Computed values

[HISS] (100) IrGeP surface (space group Pmn2_1), film thickness 10.1 Å: surface energy per unit area = 2.06 J m-2
[PET-OMAD-S (machine-learned potential)] SrCu2SiS4 (space group I-42m): lowest optical phonon frequency at Γ (imaginary shown as negative) = 60.76 cm^-1
[r2SCAN] Pd2OCl2 (space group I41/amd), neutral Cl vacancy, 30-atom cell: average outward relaxation of the first-neighbor shell around the defect = -0.032 angstrom, largest displacement of a host atom = 0.400 angstrom
[HSE06] ordered LaCsSe0.25S0.75Te (space group R3m): V/N = 38.3 Å3/atom
[r2SCAN+rVV10] (001) Sc2BiO surface (space group P4/nmm), film thickness 8.3 Å: surface energy per unit area = 0.71 J m-2
[PBEsol] SrAg6F8 (space group R-3): lattice parameter along the a axis = 9.179 angstrom, unit cell dimension c = 9.415 angstrom
[PET-MAD-S 1.6 (machine-learned potential)] HgSnAs2 (space group I-42d), neutral As-on-Hg antisite, 32-atom cell, from the pure elements: E_form = 1.15 eV
[r2SCAN+D3(BJ)] BaSrSI2 (space group P1): E_form = -2.32 eV atom⁻¹
[AM05] (100) TiNiGe2 surface (space group P4/nmm), film thickness 11.0 Å: work function φ = 4.18 eV
[PBEsol] NiAgCu2Al6 (space group Cm), neutral vacancy on the Al sublattice (site 5 of 6), 30 atoms/cell: DOS near EF (about ±0.4 eV) = 0.227 states/eV per atom
[LDA] (110) Pb3SnSe4 surface (space group P4/mmm), film thickness 9.1 Å: electron affinity χ = 3.97 eV
[LDA] In5Bi (space group R32): DOS near EF (about ±0.4 eV) = 0.472 states/eV per atom
[HISS] (10-10) CoO surface (space group P6_3mc), film thickness 4.7 Å (remark: not the ground state): total magnetic moment per atom = 1.50 μB/atom
[PBEsol] (11-20) Al3B2As5 surface (space group R3m), film thickness 7.5 Å: IP = 5.17 eV
[revTPSS] beta-Ga2Se3: calculated widest band gap in the vicinity of the Fermi level = 1.365 eV, calculated occupied-unoccupied gap = 1.365 eV [observed: band gap = 1.96 eV (β, 300 K, indirect, electroabsorption)]
[PBEsol] (100) PtNi2Cu5 surface (space group I4/mmm), film thickness 3.6 Å: work function φ = 5.08 eV